First-principles data

r²SCAN+rVV10 gives CuFe2P2N5 (Cmc21) a volume of 10.0 Å³ per atom.
rev-vdW-DF2 predicts that calcium dioxide (Cmce) has a volume of 12.6 Å³ per atom.
r²SCAN+rVV10 gives BaCuScTeSe2 (Cmcm) a volume of 26.1 Å³ per atom.
r²SCAN+rVV10 predicts that LiW2O4IBr4 (P-1) has a volume of 22.8 Å³ per atom.
r2SCAN gives LiMgAlP2 (lithium magnesium aluminum phosphide) (I-4) a volume of 19.1 Å³ per atom.
r²SCAN+rVV10 predicts that TlBiS4 (thallium bismuth sulfide) (Ibca) has a volume of 24.3 Å³ per atom.
r2SCAN gives Sn2Pb4Sb2O13 (C2221) a volume of 14.2 Å³ per atom.
optB86b-vdW predicts that As2Te (P-3m1) has a volume of 24.9 Å³ per atom.
r2SCAN predicts that Cs2Ni2W3O12 (cesium nickel tungsten oxide) (P213) has a volume of 16.5 Å³ per atom.
r2SCAN gives VWC (vanadium tungsten carbide) (P21212) a volume of 11.6 Å³ per atom.
r²SCAN+rVV10 gives Sn4SiTe5 (R3m) a volume of 30.4 Å³ per atom.
r2SCAN predicts that Ir2WO6 (P42/mnm) has a volume of 11.0 Å³ per atom.